DFT results

formula & space group & system & expt. & functional & remark & E$_f$ [eV/atom] \\
\hline
tetragonal Ga$_2$Se$_2$S & I4$_1$md, no. 109 & - & - & r2SCAN & - & -0.71 \\
cubic GaCo$_2$Ge & Fm$\bar{3}$m, no. 225 & - & - & BEEF-vdW & doubtful: it includes the strain energy of another functional's geometry & -0.13 \\
rhombohedral HgCdPb$_2$S$_3$Se & R3m, no. 160 & (2,2) superlattice & - & r2SCAN & - & -0.51 \\
orthorhombic Cd$_2$HgMgSe$_4$ & P222$_1$, no. 17 & (2,2) superlattice & - & PET-OMat-S+D3(BJ) (machine-learned potential) & - & -0.61 \\
monoclinic MoVHf$_8$ & P2/m, no. 10 & (1,1) superlattice & - & AM05 & doubtful: it includes the strain energy of another functional's geometry & 0.10 \\
cubic IrRuGa$_2$ & Fm$\bar{3}$m, no. 225 & - & - & vdW-DF2 & doubtful: it includes the strain energy of another functional's geometry & -0.09 \\
WC-type RuB & - & - & - & HSE06 & doubtful: it includes the strain energy of another functional's geometry & -0.46 \\
Ni3C & R-3c & - & Ni3C (hexagonal, R-3c): formation enthalpy = 0.0933 eV/atom (298 K) & r2SCAN & - & 0.04 \\
TaMnNi2 & I4/mmm & - & - & PBEsol & - & -0.22 \\
monoclinic ScLuNAs & P2/m, no. 10 & (1,1) superlattice & - & PET-OMat-S (machine-learned potential) & - & -1.44 \\
tetragonal PtCaSi & P4/nmm, no. 129 & - & - & HSE06 & doubtful: it includes the strain energy of another functional's geometry & -0.83 \\
HfTiWAl2Ga & P2/m & 2 + 2 superlattice & - & LDA & doubtful: it includes the strain energy of another functional's geometry & -0.29 \\
orthorhombic SnNi$_3$ & Pmmn, no. 59 & - & SnNi3 (MgCd3 type, P63/mmc): formation enthalpy = -0.267 eV/atom (298 K) & MACE-MPA-0 (machine-learned potential) & - & -0.17 \\
monoclinic Ni$_2$Pt$_4$Zr$_3$Hf$_3$ & Pm, no. 6 & (1,1) superlattice & - & LDA & doubtful: it includes the strain energy of another functional's geometry & -0.89 \\
monoclinic GaAgLiBa & P2/m, no. 10 & (1,1) superlattice & - & r2SCAN & - & -0.28 \\
monoclinic GaHg$_2$CuSe$_2$S$_2$ & Cm, no. 8 & (2,2) superlattice & - & r2SCAN & - & -0.41 \\
rhombohedral Sn$_2$Mo$_3$V$_3$ & R$\bar{3}$, no. 148 & (2,2) superlattice & - & PET-MAD-S 1.6 (machine-learned potential) & - & -0.07 \\
WCr5 & Cmmm & - & - & SevenNet-0 (machine-learned potential) & - & -0.07 \\
YLuH2ClI3 & P3m1 & 2 + 2 superlattice & - & rVV10 & - & -1.53 \\
Ti4CO2N & P4/mmm & 1 + 1 superlattice & - & SevenNet-0 (machine-learned potential) & - & -1.89 \\
tetragonal Ni$_2$FeNb & P4/mmm, no. 123 & - & - & PBEsol & - & -0.22 \\
cubic RhCoCr$_4$ & F$\bar{4}$3m, no. 216 & (1,1) superlattice & - & TM & doubtful: it includes the strain energy of another functional's geometry & 0.17 \\
hexagonal In$_4$AuAg & P$\bar{6}$m2, no. 187 & (1,1) superlattice & - & SOGGA & doubtful: it includes the strain energy of another functional's geometry & -0.03 \\
ZrTiNi2Pd2 & Cmmm & 1 + 1 superlattice & - & TM & doubtful: it includes the strain energy of another functional's geometry & -0.42 \\